| crystal | symmetry | functional | reflectance (450 nm) [%] | reflectance (550 nm) [%] | reflectance (633 nm) [%] | reflectance (650 nm) [%] |
|---|---|---|---|---|---|---|
| Ba₂GePt₃Sn₄ | P4̄m2 | DFT (r2SCAN) | 45 | 55 | 58 | 58 |